Computed values

harmonic transition-state theory on RPBE//rev-vdW-DF2 run on Al(CH₃)₃* + RuCl₂(CO)₃* → Al(CH₃)₃Cl* + RuCl(CO)₃* on RuAl(100) (Al termination) (remark: an adsorbate has partly split; no saddle, as the path falls straight to the products) finished: log10 of the backward rate constant in site⁻¹ s⁻¹ at 300 °C and unit coverages = 8.9
harmonic transition-state theory on RPBE//rev-vdW-DF2 run on reaction Ti(CH3CH(CH2)CH3)CpCl2* + H* → TiCpCl2* + CH3CH(CH3)CH3* on Al-terminated γ-TiAl(110) (remark: may include the slab's own magnetism; the barrier may be far too high, as the path may not begin at the reactant's lowest pose) finished: log10 of the backward rate constant in site⁻¹ s⁻¹ at 300 °C and unit coverages = -11.4
harmonic transition-state theory on r2SCAN+rVV10//rev-vdW-DF2 run on reaction Cu(dmap)* → Cu* + dmap* on Al-terminated θ-CuAl2(001), dmap: 1-dimethylamino-2-propoxide (remark: the same calculation in rev-vdW-DF2 missed its lab check on barriers; the surface itself rearranges; the saddle has no imaginary mode on a rigid slab) finished: log10 of the backward rate constant in site⁻¹ s⁻¹ at 300 °C and unit coverages = 7.5
harmonic transition-state theory on optB88-vdW//rev-vdW-DF2 run on elementary step Mo(C₂H₅)Cl₃* + * → Mo(C₂H₄)Cl₃* + H* on Mo(110) (remark: the same calculation in rev-vdW-DF2 missed its lab check on barriers) finished: log10 of the backward rate constant in site⁻¹ s⁻¹ at 300 °C and unit coverages = 1.3
harmonic transition-state theory on optB88-vdW//rev-vdW-DF2 run on CNH₂* decomposition to CNH* + H* over Mo/N-terminated β-Mo₂N(001) (remark: the same calculation in rev-vdW-DF2 missed its lab check on barriers; the program warned about an electronic state) finished: log10 of the backward rate constant in site⁻¹ s⁻¹ at 300 °C and unit coverages = 1.4
harmonic transition-state theory on rev-vdW-DF2 run on the reaction MoCl4* + SiI3* → MoCl3* + SiClI3* on Si-terminated tetragonal MoSi2(112) (remark: this method missed its lab check on barriers; an adsorbate has partly split; the surface itself rearranges; further bonds break past the saddle) finished: log10 of the backward rate constant in site⁻¹ s⁻¹ at 300 °C and unit coverages = -6.8
harmonic transition-state theory on optB88-vdW//rev-vdW-DF2 run on CH₃C(CH)CH₃* → CH₃C(C)CH₃* + H* on Al/Co-terminated CoAl(110) (remark: the same calculation in rev-vdW-DF2 missed its lab check on barriers) finished: log10 of the backward rate constant in site⁻¹ s⁻¹ at 300 °C and unit coverages = 5.8
harmonic transition-state theory on optB88-vdW//rev-vdW-DF2 run on reaction Al(Me-amd)(CH3)2* → Al(Me-amd)(CH3)* + CH3* on Ru(0001), Me-amd: N,N'-dimethylacetamidinate (remark: the same calculation in rev-vdW-DF2 missed its lab check on barriers) finished: log10 of the backward rate constant in site⁻¹ s⁻¹ at 300 °C and unit coverages = 7.2, log10 of the reactive uptake coefficient per gas-surface collision at T = 300 °C = 0.0
harmonic transition-state theory on rev-vdW-DF2 run on the reaction Al(CH3)3Cl* + Rh(CO)2* → Al(CH3)2Cl* + Rh(CH3)(CO)2* on Rh(111) (remark: this method missed its lab check on barriers; the barrier may be too low, as DFT didn't follow the whole path; only an estimate, as no saddle converged) finished: log10 of the backward rate constant in site⁻¹ s⁻¹ at 300 °C and unit coverages = 1.1
harmonic transition-state theory on r2SCAN+rVV10//rev-vdW-DF2 run on the reaction SiH2Cl2* → SiH2Cl* + Cl* on Si-terminated C54-TiSi2(111) precovered with 8.8 Br per nm², 1.36 nm² cell (remark: the same calculation in rev-vdW-DF2 missed its lab check on clean surfaces' barriers; the surface itself rearranges; an adsorbed state may be short-lived; the layer has a lower arrangement that the search missed; counts from the reactant's rearranged layer; the top may be too high, as its layer is in a higher form than the reactant's; the search may have missed a lower arrangement of the layer; may include a further rebuilding of the surface; the layer is metastable; only an estimate, as no saddle converged) finished: log10 of the backward rate constant in site⁻¹ s⁻¹ at 300 °C and unit coverages = -8.6
harmonic transition-state theory on r2SCAN+rVV10//rev-vdW-DF2 run on SiHCH₃* → CH₃* + SiH* on Si-terminated TaSi₂(10-12) (remark: the same calculation in rev-vdW-DF2 missed its lab check on barriers) finished: log10 of the backward rate constant in site⁻¹ s⁻¹ at 300 °C and unit coverages = 0.7
harmonic transition-state theory on RPBE//rev-vdW-DF2 run on CCCC* dissociation into CCC* and C* on the Al/Sc-terminated Al₃Sc(111) surface (remark: an adsorbed atom has sunk below the surface) finished: log10 of the backward rate constant in site⁻¹ s⁻¹ at 300 °C and unit coverages = -3.1
harmonic transition-state theory on rev-vdW-DF2 run on H-transfer step CH₃CH₂OH(ad) + hfac(ad) → CH₃CH₂O(ad) + hfacH(ad) on the (111) facet of Ir, Hhfac: hexafluoroacetylacetone (enol), hfac: hexafluoroacetylacetonate (remark: this method missed its lab check on barriers) finished: log10 of the backward rate constant in site⁻¹ s⁻¹ at 300 °C and unit coverages = 13.1
harmonic transition-state theory on RPBE//rev-vdW-DF2 run on SiH₃CH₃* dissociation to CH₃* + SiH₃* on Si-terminated WSi₂(112) (tetragonal phase) finished: log10 of the backward rate constant in site⁻¹ s⁻¹ at 300 °C and unit coverages = -11.2, log10 of the reactive uptake coefficient per gas-surface collision at T = 300 °C = -17.6
harmonic transition-state theory on RPBE//rev-vdW-DF2 run on the reaction NiCp(NO)* → Ni(Cp)* + NO* on Si-terminated NiSi2(111) (remark: the surface itself rearranges) finished: log10 of the backward rate constant in site⁻¹ s⁻¹ at 300 °C and unit coverages = 7.7
harmonic transition-state theory on RPBE//rev-vdW-DF2 run on the reaction SiH* → H* + Si* on Ni-terminated δ-Ni2Si(100) (axes b < a < c) (remark: the surface itself rearranges) finished: log10 of the backward rate constant in site⁻¹ s⁻¹ at 300 °C and unit coverages = 9.6
harmonic transition-state theory on RPBE//rev-vdW-DF2 run on the reaction SiClN(C(CH3)(NCH(CH3)2))(CH(CH3)2)* → iPr-amd* + SiCl* on Ni/Si-terminated NiSi(111), iPr-amd: N,N'-diisopropylacetamidinate finished: log10 of the backward rate constant in site⁻¹ s⁻¹ at 300 °C and unit coverages = 0.6
harmonic transition-state theory on RPBE//rev-vdW-DF2 run on elementary step WI₂* + * → WI* + I* on W(110) (remark: a pose with a barely broken bond is lower; a lower minimum than the products' lies just after the saddle; the path may not begin at the reactant's pose) finished: log10 of the backward rate constant in site⁻¹ s⁻¹ at 300 °C and unit coverages = 7.4
harmonic transition-state theory on rev-vdW-DF2 run on the reaction Co(PF3)4* → Co(PF3)3* + PF3* on Si-terminated CoSi2(111) (remark: this method missed its lab check on barriers; the saddle is mainly another motion than the bond's breaking) finished: log10 of the backward rate constant in site⁻¹ s⁻¹ at 300 °C and unit coverages = -8.6
harmonic transition-state theory on RPBE//rev-vdW-DF2 run on elementary step Si₂H₆* → 2SiH₃* on silicon-terminated PtSi(011) (indexed with b < a < c) finished: log10 of the backward rate constant in site⁻¹ s⁻¹ at 300 °C and unit coverages = -6.8, log10 of the reactive uptake coefficient per gas-surface collision at T = 300 °C = -11.3
harmonic transition-state theory on rev-vdW-DF2 run on Ta(C₂H₅)Cl₄* → TaCl₄* + C₂H₅* on Al-terminated Al₃Ta(110) (remark: this method missed its lab check on barriers; the program warned about an electronic state) finished: log10 of the backward rate constant in site⁻¹ s⁻¹ at 300 °C and unit coverages = 0.8
harmonic transition-state theory on optB88-vdW//rev-vdW-DF2 run on reaction of Ni(tmeda)Cl₂* with AlI₃* to form Ni(tmeda)Cl* and AlClI₃* on Al/Ni-terminated NiAl(110), tmeda: tetramethylethylenediamine (remark: the same calculation in rev-vdW-DF2 missed its lab check on barriers; an adsorbate has partly split; the saddle is mainly another motion than the bond's breaking; further bonds break past the saddle) finished: log10 of the backward rate constant in site⁻¹ s⁻¹ at 300 °C and unit coverages = 2.5